First-principles data

Task: estimate the r2SCAN meta-GGA result for the Si(Hf)–C(O) complex in HZO (HfZrO4) (Pc) (polar orthorhombic phase, Hf and Zr in alternate (001) planes, charge +2, at a 4-fold site of O, C1 symmetry, atom: the defect's C, with 2 O, 1 Si and 2 Zr as neighbours).
Answer: Einstein frequency along the stiffest axis (all other atoms fixed) 879 cm-1, single-atom vibrational frequency along the axis of intermediate stiffness with all other atoms frozen 686 cm-1 and Einstein-oscillator wavenumber ν̃_E for one atom vibrating along its axis of smallest force constant in an otherwise rigid lattice 608 cm-1

Task: estimate the r2SCAN meta-GGA result for C on O's site next to Y on Zr's site in monoclinic ZrO2 (P21/c) (charge +3, at a 3-fold site of O, C1 symmetry, atom: the defect's C, with 2 O and 2 Zr as neighbours).
Answer: Einstein frequency along the stiffest axis (all other atoms fixed) 1076 cm-1, single-atom vibrational frequency along the axis of intermediate stiffness with all other atoms frozen 980 cm-1 and Einstein-oscillator wavenumber ν̃_E for one atom vibrating along its axis of smallest force constant in an otherwise rigid lattice 505 cm-1

Q: What does r2SCAN meta-GGA give for the v(Ga)–N(P) complex in gallium phosphide (GaP) (charge -3, C3v symmetry, atom: the defect's N, with 3 Ga as neighbours)?
A: The Einstein frequency along the stiffest axis (all other atoms fixed) is 617 cm-1, the single-atom vibrational frequency along the axis of intermediate stiffness with all other atoms frozen is 617 cm-1 and the Einstein-oscillator wavenumber ν̃_E for one atom vibrating along its axis of smallest force constant in an otherwise rigid lattice is 264 cm-1.

Q: What does RPBE give for the Mg(B)–C(N) complex in hexagonal boron nitride (at the measured lattice, charge 0, C1 symmetry, atom: the defect's C, with 2 B and 1 Mg as neighbours)?
A: The Einstein frequency along the stiffest axis (all other atoms fixed) is 1090 cm-1.

Q: What does r2SCAN meta-GGA give for the N(O)–Li(Ga) complex in beta-gallium oxide (charge +3, at a 4-fold site of Ga and a 3-fold site of O, C1 symmetry, atom: the defect's Li, with 4 O, 1 N and 2 Ga as neighbours)?
A: The Einstein frequency along the stiffest axis (all other atoms fixed) is 676 cm-1, the single-atom vibrational frequency along the axis of intermediate stiffness with all other atoms frozen is 560 cm-1 and the Einstein-oscillator wavenumber ν̃_E for one atom vibrating along its axis of smallest force constant in an otherwise rigid lattice is 348 cm-1.

Q: What does r2SCAN meta-GGA give for the Mg(Ga)–In(Ga) complex in gallium nitride (GaN) (charge -1, Cs symmetry, atom: the defect's Mg, with 4 N as neighbours)?
A: The Einstein frequency along the stiffest axis (all other atoms fixed) is 411 cm-1, the single-atom vibrational frequency along the axis of intermediate stiffness with all other atoms frozen is 400 cm-1 and the Einstein-oscillator wavenumber ν̃_E for one atom vibrating along its axis of smallest force constant in an otherwise rigid lattice is 393 cm-1.

Q: What does r2SCAN meta-GGA give for the N(O)–Al(La) complex in hexagonal lanthanum oxide (P-3m1) (charge +4, at a 4-fold site of O, C1 symmetry, atom: the defect's N, with 2 O, 1 Al and 2 La as neighbours)?
A: The Einstein frequency along the stiffest axis (all other atoms fixed) is 979 cm-1, the single-atom vibrational frequency along the axis of intermediate stiffness with all other atoms frozen is 744 cm-1 and the Einstein-oscillator wavenumber ν̃_E for one atom vibrating along its axis of smallest force constant in an otherwise rigid lattice is 355 cm-1.

Q: What does r2SCAN meta-GGA give for the H(i)–C(Ge) complex in germanium (Ge) (at the measured lattice, charge 0, C3v symmetry, atom: the defect's C, with 1 H and 3 Ge as neighbours)?
A: The Einstein frequency along the stiffest axis (all other atoms fixed) is 860 cm-1, the single-atom vibrational frequency along the axis of intermediate stiffness with all other atoms frozen is 559 cm-1 and the Einstein-oscillator wavenumber ν̃_E for one atom vibrating along its axis of smallest force constant in an otherwise rigid lattice is 559 cm-1.